monoclinic yttrium(III) oxide
functional: HSE06
computed electronic band gap: 5.61 eV
experimental value: Y2O3 (Ia-3): band gap 5.7 eV

tetragonal Mg$_{10}$Os$_4$SiH$_{24}$ in I4/m, no. 87
functional: HSE06
computed electronic band gap: 3.13 eV